Computed values

Os2Al3 (I4/mmm), O at a vacancy of Os near Os on Al's site, replacing one 4e Al atom by LAK + defect scattering theory (remark: not checked against measurements; spin-orbit coupling would change it) => residual resistivity in the dilute limit (averaged over directions) 84.7 μΩ cm per at.%
reaction MoH2Cp2* → MoHCp2* + H* on Si-terminated tetragonal MoSi2(112) precovered with 6.1 Cl per nm², 1.65 nm² cell by harmonic transition-state theory on optB88-vdW//rev-vdW-DF2 (remark: the same calculation in rev-vdW-DF2 missed its lab check on clean surfaces' barriers; the surface itself rearranges; includes a transfer of charge that depends on the cell, and is probably overstated; the layer rearranges into a higher form than its reference, and a lower one may exist; the search may have missed a lower arrangement of the layer; may include a further rebuilding of the surface; getting through the layer probably has a higher barrier; may be too fast, as any rise to the separated fragments isn't counted) => log10 of the forward rate constant in s⁻¹ (200 °C) 6.8, log10 of the forward rate constant in s⁻¹ (300 °C) 7.6, log10 of the forward rate constant in s⁻¹ (400 °C) 8.3
a-In–Ga–Zn–O with cation ratio In:Ga:Zn = 3:2:1, Ga atom (bonded to 4 O; 3.49 Å from the defect) at an O vacancy (charge +2; the missing O was bonded to 1 In and 2 Ga; nearest metals Ga at 1.9 Å, Ga at 2.1 Å, In at 2.1 Å, In at 3.3 Å and Ga at 3.5 Å) by LAK on r2SCAN geometries (remark: such values missed their lab check; a learned potential made the glass; includes a lasting rearrangement of the glass) => quadrupole coupling C_Q of ⁷¹Ga -29.6 MHz
Ru/Si-terminated CsCl-type RuSi(110) precovered with 12.3 F per nm², with SiCl4 adsorbed, 0.97 nm² cell by optB88-vdW//rev-vdW-DF2 (remark: the same calculation in rev-vdW-DF2 missed its lab check on clean surfaces; the surface itself rearranges; the layer rearranges into a lower form than its reference; an adsorbed state may be short-lived; the layer has a lower arrangement that the search missed; may include a further rebuilding of the surface) => adsorption energy (negative if bound) -0.50 eV, change in adsorption energy from the clean surface (positive if weaker) 0.00 eV
rhombohedral AlLaO3 (R-3c), vacancy–N complex (V_O–N_O), in its lowest form at each charge by HSE (remark: rough, as the host's stress is far from linear; not checked against measurements) => relaxation volume (charge 0) 1.3 Å³
scandium and hydrogen co-doped monoclinic HfO2 (P21/c) with cation-site and anion-site dopant fractions of 6.25% and 3.12% respectively, stress-free, one quasi-random Hf30Sc2O62H2 cell by r2SCAN+rVV10 (remark: not checked against measurements) => energy relative to the polar Pca21 phase -49.4 meV per formula unit
HfO2 (Pca21), H–Si complex (H_i–Si_Hf), charge 0, spin 1/2, about C1 symmetry, nucleus: H with 1 O at 1.00 Å and 1 Hf at 2.57 Å, part of the defect, 1.88 Å from the atom with the most spin by PBEsol on HSE06 geometries (remark: this charge is never the stable one; the electron may be partly the host's own) => isotropic ¹H hyperfine coupling a 18.4 MHz, axial ¹H hyperfine coupling b (A∥ = a + 2b) 32.1 MHz, net spin on the atom (in its Voronoi cell) 0.210 electrons
amorphous InGaZnO4 surface bearing 6.9 OH groups per nm², reaction O-MoF5* + H2O → O-MoF4(OH)* + HF (co-reactant's ligand exchange; following O-H* + MoF6 → O-MoF5* + HF; the grafted Mo is bonded to one O and one OH of the surface), 1.16 nm² cell by transition-state theory on r2SCAN+rVV10 (remark: this method missed its lab check on barriers; a higher saddle may lie on the way; one patch of a glass that a learned potential made; the products lie above the transition state; the saddle may be that of another motion) => log10 of the rate constant of crossing the barrier in s⁻¹ (from the adsorbed state, 400 °C) 8.0
amorphous Ga-Zn oxide (Ga:Zn = 2:1), Ga atom (with a share of the trapped electrons; neighbours O at 1.91, 1.92 and 1.94 Å; nearest metal Ga at 2.67 Å; 1.65 Å from the defect) at an O vacancy (charge 0; the missing O was bonded to 2 Ga and 1 Zn; nearest metals Ga at 1.4 Å, Ga at 1.7 Å, Zn at 2.1 Å, Ga at 3.5 Å and Ga at 3.8 Å) by HSE06 ΔSCF on r2SCAN geometries (remark: not checked against measurements; a learned potential made the glass) => core-level Ga 2p binding-energy shift (relative to its element's mean in the defect-free film) -0.27 eV
clean (110) surface of InP, surface P atom (bonded to 3 In, and to Ti of the adsorbate; 0.3 Å below the adsorbate-free surface's top heavy atom) beside the adsorbed product of the step TiCl4 → TiCl3* + Cl*, coverage 0.68 per nm² by r2SCAN ΔSCF on r2SCAN+rVV10 geometries (remark: its lab check passed, but had no case like this; the product may have lower forms) => core-level P 2p3/2 binding energy (from the vacuum level of the adsorbate-free surface, calibrated to one measured line) 133.67 eV, core-level P 2p3/2 binding-energy shift (relative to the substrate's own line) 0.35 eV, initial-state part of the P 2p3/2 shift (relative to the substrate's own line) 0.16 eV, final-state (screening) part of the P 2p3/2 shift (relative to the substrate's own line) 0.19 eV
an O vacancy near the interface of SiO2 on the polar faces of 4H-SiC, 5.2 Å into the amorphous SiO2 from interface 1, the Si face, (0001), of 4H-SiC against SiO2, total charge 0, reaction: Si-Si + a free H atom → Si• + H-Si, or a bridge of H by HSE (remark: one path at one site in one model; the climb out of an intermediate well exceeds this barrier; more than one step, with one saddle converged; not checked against measurements) => forward barrier 0.05 eV
a bilayer of GaSe-type Ga2SSe (S-Ga-Ga-Se from the bottom) on H-MoTe2 in AbA CaaC stacking, sites lettered from the bottom, anions in capitals, strained to a common lattice by rev-vdW-DF2 (remark: not checked against measurements) => valence band maximum relative to the vacuum above -4.900 eV, conduction band minimum relative to the vacuum above -3.941 eV
reaction Hf(N(CH3)2)3(NH2)(Cp)* → Hf(N(CH3)2)3(Cp)* + NH2* on Hf/N-terminated HfN(100) by RPBE//rev-vdW-DF2 (remark: only an estimate, as no saddle converged) => activation barrier from the adsorbed reactant 0.83 eV
a-In–Ga–Zn–O with cation ratio In:Ga:Zn = 2:1:3, O atom (bonded to 2 In and 2 Zn; 3.50 Å from the defect) at an O vacancy holding one H (charge -1; as H on metal; the missing O was bonded to 3 In; nearest metals In at 2.1 Å, In at 2.6 Å, In at 2.6 Å, Ga at 2.6 Å and Ga at 3.1 Å) by r²SCAN (remark: not checked against measurements; a learned potential made the glass; the structure isn't a minimum in HSE06; it may ionize in a larger cell; metals trap two of the electrons, and in HSE06 such forms are almost never as stable as charge +1; without the cell's charged background, about 0.2 eV higher per unit of positive charge; with the core hole its sign may differ) => initial-state O 1s binding-energy shift (relative to its element's mean in the defect-free film) 0.04 eV, initial-state O 1s binding-energy shift (relative to the same atom without the defect) 0.02 eV
low-cristobalite SiO2(101) carrying 4.9 single (Q³) SiOH groups per 100 Å², reaction O-SiH2(NEt2)* + H2 → O-SiH3* + HNEt2 (co-reactant's ligand exchange; following O-H* + SiH2(NEt2)2 → O-SiH2(NEt2)* + HNEt2; the grafted Si is bonded to one O of the surface), 1.63 nm² cell by r2SCAN+rVV10 => length of the new Si-H bond in the product 1.48 Å
Si(111), with one OH on each top Si atom, ordered monolayer of the silanetriol C10H7F17O3Si (O-H* + R-Si(OH)3 → O-Si(OH)2R* + H2O, R = 1H,1H,2H,2H-perfluorodecyl), 3.13 molecules per nm², 2 per cell by BEEF-vdW on rev-vdW-DF2 geometries (remark: this kind of calculation missed its lab check; such changes were mostly too negative; the silanes aren't cross-linked) => change in work function on coating (the step in the vacuum level, with no band bending) 0.91 eV